alpha-quartz SiO2 (#154), Si-site Os (OsSi), total magnetic moment 2 μB for q = +2 and 1 μB for q = +1 / r2SCAN meta-GGA (remark: the spin is unsure; from an extrapolated curve; such values missed their lab check) / lattice relaxation energy in charge state +2, starting from the relaxed structure of charge state +1: 1.15 eV / mean number of phonons emitted (Huang–Rhys factor) on relaxing in charge state +2 from the charge +1 geometry: 39
wurtzite AlN (P63mc), Zn on Al's site, net spin 1 μB at charge 0 and 0 μB at charge -1 / HISS (remark: such values missed their lab check) / lattice relaxation energy in charge state 0, starting from the relaxed structure of charge state -1: 0.78 eV / mean number of phonons emitted (Huang–Rhys factor) on relaxing in charge state 0 from the charge -1 geometry: 19 / 1D effective phonon energy ħΩ, charge 0, 0/-1 CCD: 34 meV / lattice relaxation energy in charge state -1, starting from the relaxed structure of charge state 0: 1.00 eV / mean number of phonons emitted (Huang–Rhys factor) on relaxing in charge state -1 from the charge 0 geometry: 20 / 1D effective phonon energy ħΩ, charge -1, 0/-1 CCD: 43 meV
IGZO (P2/m, no. 10), Tc-for-Ga substitution, cation-ordered structure, total magnetic moment 2 μB for q = +2 and 3 μB for q = +1 / HISS (remark: a lower electronic state was found; such values missed their lab check) / lattice relaxation energy in charge state +2, starting from the relaxed structure of charge state +1: 1.48 eV / mean number of phonons emitted (Huang–Rhys factor) on relaxing in charge state +2 from the charge +1 geometry: 37 / 1D effective phonon energy ħΩ, charge +2, +2/+1 CCD: 36 meV / lattice relaxation energy in charge state +1, starting from the relaxed structure of charge state +2: 1.57 eV / mean number of phonons emitted (Huang–Rhys factor) on relaxing in charge state +1 from the charge +2 geometry: 40 / 1D effective phonon energy ħΩ, charge +1, +2/+1 CCD: 36 meV
A-La2O3, O vacancy (VO), O site with 6 La ligands, mean bond length 2.73 Å, net spin moment 0 μB when the charge is +2 and 1 μB when it is +1, metastable geometry at charge +2 / HISS (remark: such values missed their lab check) / lattice relaxation energy in charge state +2, starting from the relaxed structure of charge state +1: 0.90 eV / mean number of phonons emitted (Huang–Rhys factor) on relaxing in charge state +2 from the charge +1 geometry: 39 / 1D effective phonon energy ħΩ, charge +2, +2/+1 CCD: 18 meV / lattice relaxation energy in charge state +1, starting from the relaxed structure of charge state +2: 1.07 eV / mean number of phonons emitted (Huang–Rhys factor) on relaxing in charge state +1 from the charge +2 geometry: 40 / 1D effective phonon energy ħΩ, charge +1, +2/+1 CCD: 21 meV